First-principles data

amorphous SiO2 surface with an OH density of 4.1 nm⁻², MoCl5 adsorbed on a full inhibitor layer of phenylphosphonic acid (bound by PhPO3H2 + OH* → PC6H6O3* + H2O; 3.4 per nm²), 1.45 nm² cell, gas at 10 Pa by transition-state theory on rev-vdW-DF2//r2SCAN+rVV10 (remark: not checked against measurements; one patch of a glass that a learned potential made; the slab has a lower form; with estimated vibrations) → log10 of the equilibrium fractional coverage by the intact molecule at 400 °C, ignoring reactions -9.5